When the Zr adatom on Al-terminated L12 Al3Zr(110) (unreconstructed surface, lowest-energy termination) is calculated with PBEsol + transition-state theory with r²SCAN vibrations (remark: the same calculation in r2SCAN missed its lab check on pure metals' adatoms), the decimal logarithm of the defect diffusivity in cm²/s for surface migration across [001] at 300 °C is -13.2, the log10(δD_s / cm³ s⁻¹) at 100 °C across [001], stoichiometric crystal is -42.5, the log10(δD_s / cm³ s⁻¹) at 300 °C across [001], stoichiometric crystal is -31.1 and the log10(δD_s / cm³ s⁻¹) at 400 °C across [001], stoichiometric crystal is -27.9.
When Si_Pd-V_Pd pair in Pd2Si in P-62m is calculated with RPBE + transition-state theory with r²SCAN vibrations (remark: the same calculation in r2SCAN missed its lab check on diffusion in compounds; its lowest form is 2 × Pd vacancy plus Si interstitial; the vibrations may not be converged with the k-points; a lower path may exist; may depend on the cell's size; the crystal distorts easily, so it may depend on the cell; may be far off, as the crystal is nearly unstable), the log₁₀ of the defect's own diffusivity parallel to c (cm²/s, not multiplied by defect concentration) at 300 °C is -11.8.
We ran r²SCAN + transition-state theory with r²SCAN vibrations on Al on Cu's site paired with one Cu vacancy in Cu3Al in Pmmn (with the a axis shorter than b) (remark: this method missed its lab check on diffusion in compounds; a lower path may exist) and found that its log₁₀ of the defect's own diffusivity parallel to b (cm²/s, not multiplied by defect concentration) at 300 °C is -10.2.
We ran RPBE + transition-state theory with r²SCAN vibrations on the Cu atom adsorbed on Al-terminated CuAl(11-1) (C2/m phase) (surface atoms displaced to the most stable 1×1 structure found, β = 125° setting) (remark: the same calculation in r2SCAN missed its lab check on pure metals' adatoms; its lowest form is Cu on Al's site plus Al adatom; a lower form of the defect may exist; this form of the face wouldn't be stable in equilibrium; the path runs obliquely to this direction) and found that its log10 of the single-defect diffusivity in the [1-10] direction in cm² s⁻¹ at 300 °C is -6.1, its log10 surface mass diffusivity δD [cm³/s], stoichiometric crystal, [1-10] direction, 100 °C is -22.6, its log10 surface mass diffusivity δD [cm³/s], stoichiometric crystal, [1-10] direction, 300 °C is -18.2 and its log10 surface mass diffusivity δD [cm³/s], stoichiometric crystal, [1-10] direction, 400 °C is -16.9.
When Ca_Si-V_Si pair in CaSi in Cmcm is calculated with RPBE + transition-state theory with r²SCAN vibrations (remark: the same calculation in r2SCAN missed its lab check on diffusion in compounds; a lower path may exist; uses lower magnetic states in which it wasn't relaxed), the log10(D_defect,a / cm² s⁻¹) at 300 °C is -21.7.
We ran r²SCAN + transition-state theory with r²SCAN vibrations on a vacant Au site in AlAu in P2_1/m (cell_angle_beta 92) (remark: this method missed its lab check on diffusion in compounds; a lower path may exist) and found that its log₁₀ of the defect's own diffusivity parallel to b (cm²/s, not multiplied by defect concentration) at 300 °C is -9.9.
We ran r²SCAN + transition-state theory with r²SCAN vibrations on Al on Zr's site paired with one Zr vacancy in ZrAl in Cmcm (remark: this method missed its lab check on diffusion in compounds; its lowest form is Al vacancy plus 2 × Al on Zr's site; uses lower magnetic states in which it wasn't relaxed) and found that its log₁₀ of the defect's own diffusivity parallel to c (cm²/s, not multiplied by defect concentration) at 300 °C is -17.7.
When a vacant Al site in AlOs in Pm-3m is calculated with PBEsol + transition-state theory with r²SCAN vibrations (remark: the same calculation in r2SCAN missed its lab check on diffusion in compounds; its lowest form is Os vacancy plus Os on Al's site), the log10 Dd (Dd in cm²/s, diffusivity of the defect itself, T = 300 °C) is -29.1.
We ran PBEsol + transition-state theory with r²SCAN vibrations on the Al atom adsorbed on Ca-terminated C15-Al2Ca(100) (unreconstructed surface, lowest-energy termination) (remark: the same calculation in r2SCAN missed its lab check on pure metals' adatoms; this ideal face wouldn't be stable in equilibrium) and found that its log₁₀ defect diffusivity (cm²/s) at 300 °C along the slower of two perpendicular in-plane axes is -8.6, its log₁₀ of the surface diffusion parameter δD_s (cm³/s) for mass transport on a stoichiometric crystal at 100 °C, along the lower-diffusivity of two orthogonal in-plane axes is -27.1, its log₁₀ of the surface diffusion parameter δD_s (cm³/s) for mass transport on a stoichiometric crystal at 300 °C, along the lower-diffusivity of two orthogonal in-plane axes is -21.0 and its log₁₀ of the surface diffusion parameter δD_s (cm³/s) for mass transport on a stoichiometric crystal at 400 °C, along the lower-diffusivity of two orthogonal in-plane axes is -19.3.
We ran RPBE + transition-state theory with r²SCAN vibrations on the Lu adatom on Al-terminated C15 Al2Lu(111) (ideal cut, lowest-energy termination) (remark: the same calculation in r2SCAN missed its lab check on pure metals' adatoms) and found that its base-10 logarithm of the defect diffusion coefficient (cm²/s) at 300 °C is -15.3, its log10(δD_s / cm³ s⁻¹) at 100 °C, stoichiometric crystal is -36.6, its log10(δD_s / cm³ s⁻¹) at 300 °C, stoichiometric crystal is -27.2 and its log10(δD_s / cm³ s⁻¹) at 400 °C, stoichiometric crystal is -24.6.
We ran RPBE + transition-state theory with r²SCAN vibrations on Al_Cu-V_Cu pair in Al2Cu in I4/mcm (remark: the same calculation in r2SCAN missed its lab check on diffusion in compounds) and found that its log₁₀(Dd / cm² s⁻¹) of the defect itself at 300 °C, perpendicular to the c axis is -13.1.
We ran PBEsol + transition-state theory with r²SCAN vibrations on a native Hf interstitial in HfSi2 in Cmcm (remark: the same calculation in r2SCAN missed its lab check on diffusion in compounds; its lowest form is Hf on Si's site plus Si interstitial; a lower path may exist) and found that its log₁₀ of the defect's own diffusivity parallel to b (cm²/s, not multiplied by defect concentration) at 300 °C is -35.4.
When an adatom of aluminum on Al3Li(110) (AuCu3 structure type) with both Al and Li in the top layer (most stable rearrangement of the surface atoms found with 1×1 periodicity) is calculated with r²SCAN + transition-state theory with r²SCAN vibrations (remark: this method missed its lab check on pure metals' adatoms; its lowest form is Al on Li's site plus Li adatom; this form of the face wouldn't be stable in equilibrium), the decimal logarithm of the defect diffusivity in cm²/s for surface migration across [001] at 300 °C is -6.2, the log10(δD_s / cm³ s⁻¹) at 100 °C across [001], stoichiometric crystal is -22.1, the log10(δD_s / cm³ s⁻¹) at 300 °C across [001], stoichiometric crystal is -17.5 and the log10(δD_s / cm³ s⁻¹) at 400 °C across [001], stoichiometric crystal is -16.2.
When the Al adatom on Al/Ni-terminated CsCl-type NiAl(110) (ideal cut) is calculated with PBEsol + transition-state theory with r²SCAN vibrations (remark: the same calculation in r2SCAN missed its lab check on pure metals' adatoms), the log10 of the single-defect diffusivity in the [001] direction in cm² s⁻¹ at 300 °C is -5.2, the log10 surface mass diffusivity δD [cm³/s], stoichiometric crystal, [001] direction, 100 °C is -30.0, the log10 surface mass diffusivity δD [cm³/s], stoichiometric crystal, [001] direction, 300 °C is -22.6 and the log10 surface mass diffusivity δD [cm³/s], stoichiometric crystal, [001] direction, 400 °C is -20.6.
We ran RPBE + transition-state theory with r²SCAN vibrations on a native Ni interstitial in NiSi in Pnma (remark: the same calculation in r2SCAN missed its lab check on diffusion in compounds) and found that its log10(D_defect,a / cm² s⁻¹) at 300 °C is -18.0.
When Ru_ad on Al/Ru-terminated Ru2Al3(112) (Os2Al3 prototype) (unreconstructed surface, lowest-energy termination) is calculated with r²SCAN + transition-state theory with r²SCAN vibrations (remark: this method missed its lab check on pure metals' adatoms; a lower path may exist; uses lower magnetic states in which it wasn't relaxed; this ideal face wouldn't be stable in equilibrium), the decimal logarithm of the defect diffusivity in cm²/s for surface migration across [-110] at 300 °C is -17.2, the log10(δD_s / cm³ s⁻¹) at 100 °C across [-110], stoichiometric crystal is -48.1, the log10(δD_s / cm³ s⁻¹) at 300 °C across [-110], stoichiometric crystal is -34.7 and the log10(δD_s / cm³ s⁻¹) at 400 °C across [-110], stoichiometric crystal is -30.9.